MgPdCl4 (P-1) | r²SCAN | net magnetic moment: 0.00 μB/atom
hexagonal TaNaO2 (P6_3/mmc, no. 194) | DD-r2SCANH with spin-orbit coupling | excess of the least direct gap over the band gap by DD-r2SCANH: 0.09 eV
orthorhombic PdK2P2 (Cmcm, no. 63) | r2SCAN+rVV10 | formation energy: -0.62 eV/atom
CH3NH2 adsorbed on a Ge–Si dimer of the Si(100) surface under −3% strain | PySCF (PBE0-D3) | binding energy of the intact molecule: 1.29 eV | barrier to moving the hydrogen: 0.982 eV | binding energy of the split molecule: 1.95 eV | energy released on splitting: 0.659 eV
rock-salt LaSb (Fm-3m) | r2SCAN+rVV10 | calculated band gap: 0.00 eV; vs expt.: band gap 0 eV (NaCl type, a metal, no gap)
cubic ZrMg (Pm-3m, no. 221) | r²SCAN | volume: 21.8 Å³/atom
Ga-doped (10^19.5 cm⁻³) GeSi with x_Si = 50% and a growth temperature of 900 °C | Our DFT code (r2SCAN) (remark: an upper limit) | log10 of the compensating charge per cm³: 12
orthorhombic AuPtZr (Cmcm, no. 63) | r²SCAN | formation energy: -0.97 eV/atom
rhombohedral TiK2TeO6 (R3, no. 146) | r²SCAN | volume: 14.7 Å³/atom
CsLiWO4 (I-4) | r²SCAN | electron self-trapping energy: 1.05 eV | depth of the self-trapped electron's level: 2.76 eV | depth of the level of an electron self-trapped on W: 2.76 eV
β-bismuth orthotantalate | r²SCAN | density: 9.23 g/cm³ | energy above competing phases: 9 meV/atom | cohesive energy: 6.02 eV/atom; vs expt.: BiTaO4 (phase not stated): density 9.149 g/cm³ (from XRD lattice parameters)
orthorhombic Pt3ScB (Cmm2, no. 35) | r²SCAN | net magnetic moment: 0.00 μB/atom
monoclinic Li2SnO3 (C2/c) | r²SCAN | binding energy of a hydrogen-like donor: 26.18 meV | orbital radius of a hydrogen-like donor: 14.3 Å | static permittivity that screens a point charge: 19.0
wurtzite cobaltous oxide, V_O⁰ defect | r2SCAN+U | change of the net moment by a vacancy: 0.00 μB
monoclinic ScY2O3Cl3 (C2/m, no. 12) | r²SCAN | formation energy: -3.38 eV/atom
La3Lu3Se7S2 (P21/m) | r²SCAN | net magnetic moment: 0.00 μB/atom
triclinic InSeO5H (P-1, no. 2) | r²SCAN | formation energy: -1.14 eV/atom
crystal of SnS with sodium doping of 10^19.9 per cm³, thermally annealed at 275 °C following 700 °C growth at anion share 1 under hydrogen at 10^−2.5 bar | VASP (PBEsol) (remark: hydrogen from H2 or its compound with the anion, whichever gives it the lower chemical potential) | log10 of the holes per cm³: 20.23 | acceptor level: 0.00140 eV | log10 of the compensating charge per cm³: 14.84 | supersaturation: -0.337 eV
Ba2Pt2SiP (P21), (101) surface | r²SCAN | work function: 1.99 eV
PrNiAs2 (I-4m2) | r²SCAN | formation energy: -1.00 eV/atom
Rb2LiScF6:Cr3+ (1 GPa) | embedded-cluster CASCI(3,5) on r2SCAN orbitals | ⁴T2 absorption: 1.715 eV | Stokes shift of ⁴T2: 0.364 eV | emission energy: 1.351 eV
α-LiAlO2 (R-3m), neutral Al vacancy, Al-rich | r²SCAN | formation energy: 12.59 eV
Rb2HfO3 (Pnma) | HSE06 | net magnetic moment: 0.00 μB/atom
hexagonal LiK2P (11-20) surface (P6_3/mmc, no. 194), atoms: as cut | r2SCAN+rVV10 | semilocal ionisation energy: 3.77 eV | semilocal electron affinity: 2.68 eV